{"formula": "B4 zinc oxide", "case": "In_Zn–Na_Zn center, charge 0, Cs symmetry", "xc": "RPBE at r2SCAN's lattice", "interatomic distance d_Na–O from the defect Na, averaged over 4 adjacent O atoms [Å]": 2.155}